Relaxed structures from a DFT study of the W2N (fcc metal with ordered N in half of its octahedral holes)(001) / hcp Ru(0001) junction

They can include metastable forms and reference structures, such as a clean host or a free molecule. Learned potentials proposed many of the starting structures, and made any amorphous part.

One of the parted halves (25 N and 50 W atoms), relaxed in r2SCAN with the first 30 atoms held:
75
Lattice="9.6698 0 0 -0.1875 9.6662 0 0 0 33" pbc="T T F"
W 4.835 0 6.5
W 0.929 1.933 6.5
W 6.694 3.866 6.5
W 2.788 5.8 6.5
W 8.553 7.733 6.5
N 2.882 0.967 6.647
N 8.647 2.9 6.647
N 4.741 4.833 6.647
N 0.836 6.766 6.647
N 6.6 8.7 6.647
W 7.717 0.967 6.805
W 3.812 2.9 6.805
W -0.094 4.833 6.805
W 5.671 6.766 6.805
W 1.765 8.7 6.805
W 0 0 8.443
W 5.764 1.933 8.443
W 1.859 3.866 8.443
W 7.623 5.8 8.443
W 3.718 7.733 8.443
N 4.835 0 8.602
N 0.929 1.933 8.602
N 6.694 3.866 8.602
N 2.788 5.8 8.602
N 8.553 7.733 8.602
W 2.882 0.967 8.748
W 8.647 2.9 8.748
W 4.741 4.833 8.748
W 0.836 6.766 8.748
W 6.6 8.7 8.748
W 7.714 0.965 10.345
W 3.81 2.899 10.347
W 9.575 4.834 10.345
W 5.669 6.768 10.346
W 1.763 8.702 10.345
N -0.001 0 10.579
N 5.763 1.934 10.58
N 1.858 3.867 10.58
N 7.622 5.8 10.58
N 3.717 7.733 10.58
W 4.834 0 10.756
W 0.933 1.931 10.76
W 6.69 3.869 10.756
W 2.791 5.799 10.755
W 8.549 7.735 10.76
N 7.712 0.971 12.429
N 3.809 2.899 12.432
N 9.574 4.833 12.429
N 5.669 6.77 12.43
N 1.764 8.696 12.429
W 2.889 0.961 12.518
W 8.636 2.905 12.517
W 4.741 4.835 12.518
W 0.849 6.759 12.516
W 6.594 8.702 12.517
W 9.665 0.003 12.721
W 5.761 1.934 12.725
W 1.86 3.882 12.724
W 7.615 5.79 12.724
W 3.712 7.734 12.726
W 4.836 0 14.343
W 0.926 1.935 14.336
W 6.694 3.864 14.347
W 2.783 5.802 14.349
W 8.552 7.733 14.336
W 7.72 0.96 14.445
W 3.802 2.907 14.447
W 9.566 4.839 14.445
W 5.666 6.762 14.446
W 1.748 8.717 14.445
N 2.881 0.972 14.687
N 8.644 2.9 14.683
N 4.739 4.832 14.689
N 0.835 6.77 14.682
N 6.598 8.695 14.684

One of the parted halves (75 Ru atoms), relaxed in r2SCAN with the first 30 atoms held:
75
Lattice="9.6698 0 0 -0.1875 9.6662 0 0 0 33" pbc="T T F"
Ru 5.6 0.22 23.266
Ru 3.009 0.864 23.266
Ru 0.418 1.508 23.266
Ru 7.497 2.153 23.266
Ru 4.905 2.797 23.266
Ru 2.314 3.442 23.266
Ru 9.393 4.086 23.266
Ru 6.802 4.73 23.266
Ru 4.211 5.375 23.266
Ru 1.62 6.019 23.266
Ru 8.698 6.664 23.266
Ru 6.107 7.308 23.266
Ru 3.516 7.952 23.266
Ru 0.925 8.597 23.266
Ru 8.004 9.241 23.266
Ru 0.012 0.01 25.406
Ru 7.091 0.654 25.406
Ru 4.499 1.299 25.406
Ru 1.908 1.943 25.406
Ru 8.987 2.588 25.406
Ru 6.396 3.232 25.406
Ru 3.805 3.877 25.406
Ru 1.214 4.521 25.406
Ru 8.292 5.165 25.406
Ru 5.701 5.81 25.406
Ru 3.11 6.454 25.406
Ru 0.519 7.099 25.406
Ru 7.598 7.743 25.406
Ru 5.007 8.387 25.406
Ru 2.415 9.032 25.406
Ru 0.009 0.017 16.906
Ru 7.086 0.661 16.907
Ru 4.495 1.306 16.907
Ru 1.904 1.95 16.906
Ru 8.983 2.595 16.906
Ru 6.393 3.238 16.906
Ru 3.802 3.884 16.906
Ru 1.211 4.527 16.906
Ru 8.288 5.172 16.906
Ru 5.698 5.816 16.907
Ru 3.106 6.461 16.906
Ru 0.515 7.106 16.906
Ru 7.594 7.751 16.906
Ru 5.004 8.394 16.906
Ru 2.413 9.038 16.906
Ru 5.598 0.221 18.972
Ru 3.007 0.865 18.973
Ru 0.416 1.51 18.973
Ru 7.495 2.154 18.973
Ru 4.903 2.798 18.973
Ru 2.313 3.443 18.972
Ru 9.391 4.087 18.972
Ru 6.8 4.732 18.971
Ru 4.209 5.376 18.972
Ru 1.618 6.021 18.972
Ru 8.697 6.665 18.973
Ru 6.106 7.309 18.972
Ru 3.515 7.953 18.973
Ru 0.924 8.598 18.971
Ru 8.002 9.243 18.972
Ru 0.013 0.015 21.127
Ru 7.091 0.659 21.127
Ru 4.5 1.303 21.127
Ru 1.909 1.948 21.127
Ru 8.987 2.592 21.127
Ru 6.396 3.237 21.127
Ru 3.805 3.881 21.127
Ru 1.214 4.525 21.127
Ru 8.293 5.17 21.127
Ru 5.702 5.814 21.127
Ru 3.111 6.458 21.127
Ru 0.52 7.103 21.127
Ru 7.598 7.747 21.127
Ru 5.007 8.392 21.127
Ru 2.416 9.036 21.127
